r²SCAN on r²SCAN+rVV10 geometries gives a Pbcn HfO₂ (100) slab in vacuum (6 cation layers) (indexed in a 4.9 × 5.7 × 5.2 Å basis, double-sided H₂O adsorption, 2 per side per 30 Å² cell) (remark: the same calculation in r2SCAN+rVV10 missed its lab check) a surface energy σ (mean of both faces, relative to the crystal and free H2O at 0 K) of -0.1 J/m2 and a ΔE_ads per H₂O vs. the bare slab (exothermic if negative) of -2.036 eV.
r²SCAN on r²SCAN+rVV10 geometries predicts that a free-standing (0001) film of 2 cation layers cut from wurtzite (P63mc) GaN (2×2 cell, with 3 × (OH⁻ added on the positive face and H⁺ added on the negative face) per 35 Å² cell) (remark: not checked against measurements) has a surface energy σ (mean of both faces, relative to the crystal and free H2O at 0 K) of 0.2 J/m2 and an energy with respect to bulk wurtzite (P63mc) and gas-phase H₂O at 0 K of 95.6 meV per cation.
r²SCAN on r²SCAN+rVV10 geometries gives a substrate-free film of 5 cation layers cut parallel to (001) from crystalline TiO₂ of the α-PbO₂ structure type (Pbcn) (indexing cell: 4.5 × 5.5 × 4.9 Å, adsorbates: none) (remark: not checked against measurements) a surface energy σ (mean of both faces) of 1.3 J/m2 and a magnitude of the vacuum-level step across the film of 0.00 eV.
RPBE//rev-vdW-DF2 predicts that the (001) surface of NiSi (Pnma) (outer planes as cut: Si/Si/Ni/Ni at depths of 0.0/0.9/1.5/2.2 Å, axes: 5.2 × 3.4 × 5.6 Å) (remark: not checked against measurements) has a surface energy σ (at mid-range chemical potentials) of 1.7 J/m2.
r²SCAN on r²SCAN+rVV10 geometries gives a free-standing (01-12)-cut membrane of corundum-structured Ga₂O₃ (R-3c) comprising 4 cationic layers (indexing cell: 5.0 × 5.0 × 13.4 Å, adsorbates: none) (remark: not checked against measurements) a surface energy σ (mean of both faces) of 1.5 J/m2, an energy relative to the bulk β (C2/m) phase of 651.1 meV per cation, an energy of the crystal that it was cut from relative to the bulk β (C2/m) phase of 28.6 meV per cation and a magnitude of the vacuum-level step across the film of 0.00 eV.
RPBE//rev-vdW-DF2 gives the (110) surface of CuAl (C2/m) (outer planes as cut: Al/Cu/Al/Cu at depths of 0.0/0.5/0.8/1.0 Å, axes: 12.1 × 4.1 × 6.9 Å) (remark: not checked against measurements) a surface energy σ (at mid-range chemical potentials) of 1.3 J/m2.
LDA on r²SCAN+rVV10 geometries predicts that a vacuum-separated Hf₀.₅Zr₀.₅O₂ (001) slab containing 6 cation layers and constructed from the monoclinic structure (space group P21/c) (alternating Hf and Zr planes, 2 NH₃ adsorbed per 27 Å² cell on each surface) (remark: not checked against measurements) has a surface energy σ (mean of both faces, relative to the crystal and free NH3 at 0 K) of 0.0 J/m2, an energy with respect to the bulk monoclinic (P21/c) phase and isolated NH₃ at 0 K of 11.0 meV per cation, an energy of the uncleaved crystal above the bulk monoclinic phase (space group P21/c) of 0.3 meV per cation and a ΔE_ads per NH₃ vs. the bare slab (exothermic if negative) of -1.550 eV.
LDA on r²SCAN+rVV10 geometries predicts that a free-standing (111) film of 4 cation layers cut from polar orthorhombic (Pca21) ZrO2 (polar axis c, with 1 × (OH⁻ added on the positive face and H⁺ added on the negative face) per 46 Å² cell) (remark: not checked against measurements) has a surface energy σ (mean of both faces, relative to the crystal and free H2O at 0 K) of 1.1 J/m2, an energy with respect to the bulk monoclinic (P21/c) phase and isolated H₂O at 0 K of 431.5 meV per cation, an energy of the uncleaved crystal above the bulk monoclinic phase (space group P21/c) of 40.1 meV per cation and a H₂O uptake energy of the bare film, normalised to the number of charge pairs placed on its faces (negative if favourable) of -2.327 eV.
LDA on r²SCAN+rVV10 geometries gives a free-standing (110) film of 10 cation layers cut from zinc blende (F-43m) AlN (indexing cell 4.4 × 4.4 × 4.4 Å, surface cell 2×2, HF coverage per face: 3 per 54 Å²) (remark: not checked against measurements) a surface energy σ (mean of both faces, relative to the crystal and free HF at 0 K) of -0.5 J/m2, an energy with respect to bulk wurtzite (P63mc) and gas-phase HF at 0 K of -35.3 meV per cation, an energy of the crystal that it was cut from relative to the bulk wurtzite (P63mc) phase of 45.3 meV per cation and a ΔE_ads per HF vs. the bare slab (exothermic if negative) of -3.443 eV.
RPBE on rescaled PBEsol geometries gives the (5 4 -1) face of cubic Ta (Im-3m) (unreconstructed (110) vicinal) (remark: not checked against measurements) a surface energy σ of 2.4 J/m2.
In experiments on Co (Fm-3m), the mean surface energy is 1.95 J/m² (solid-vapour, near melting point). LDA on rescaled PBEsol geometries gives hexagonal Co (01-18) (P6₃/mmc) (unreconstructed (0001) vicinal) (remark: not checked against measurements) a surface energy σ of 3.1 J/m2.
LDA on r²SCAN+rVV10 geometries gives a free-standing (100) film of 6 cation layers cut from θ (C2/m) Al2O3 (indexed on a 11.8 × 2.9 × 5.6 Å cell, 2×1 cell, with 5 H2O taken up on each face per 33 Å² cell) (remark: the same calculation in r2SCAN+rVV10 missed its lab check) a surface energy σ (mean of both faces, relative to the crystal and free H2O at 0 K) of -1.8 J/m2 and a ΔE_ads per H₂O vs. the bare slab (exothermic if negative) of -1.100 eV.